DFT results

Compound & Symmetry & System & Method & Result \\
\hline
alpha-Mn3O4 & - & double counting: following, kelvin: 600 & PBEsol+DMFT at 600 K & relative DMFT spectral weight of the magnetic ions at the poorer gap edge (taken as 0 for no gap or a gap set by a wide band) 62 %; mean persistent Mn moment (DMFT) 4.2 Bohr magnetons \\
CaCu3Ir4O12 & Im-3 & double counting: fixed, kelvin: 600 & PBEsol+DMFT at 600 K with a fixed double counting & relative DMFT spectral weight of the magnetic ions at the poorer gap edge (taken as 0 for no gap or a gap set by a wide band) 0.0 % \\
YCo5 & P6/mmm & double counting: fixed, kelvin: 600 & PBEsol+DMFT at 600 K with a fixed double counting & relative DMFT spectral weight of the magnetic ions at the poorer gap edge (taken as 0 for no gap or a gap set by a wide band) 0.0 % \\
monoclinic Li2Mn3O(BO3)2 & Cc & - & PBEsol+DMFT at 600 K & relative DMFT spectral weight of the magnetic ions at the poorer gap edge (taken as 0 for no gap or a gap set by a wide band) 0.0 % \\